We ran r²SCAN+rVV10 on I-42d AgAlS2(110) on Fd-3m Si(110), fit 2 and found that its work of separation is 1.57 J/m², its shortest distance across is 2.18 Å and its interface dipole is -0.262 eV.

We ran r²SCAN+rVV10 on a hexagonal BN(0001)/orthorhombic InGaN2(010) [wurtzite (10-10)] junction and found that its work of separation is 0.546 J/m², its shortest distance across is 1.69 Å and its interface dipole is 0.00107 eV.

We ran r²SCAN+rVV10 on P6/mmm TaB2(10-11) on I-43d Bi4Si3O12(110) (remark: this method failed a lab check: work of separation) and found that its work of separation is 1.03 J/m².

When a fcc Au(111)/hexagonal GaS(0001) junction is calculated with r²SCAN+rVV10 (remark: this method failed a lab check: work of separation), the work of separation is 0.481 J/m².